When the (100) surface of CuBe in Pm-3m is calculated with DFT-PBE, the surface energy γ is 1.91 J/m².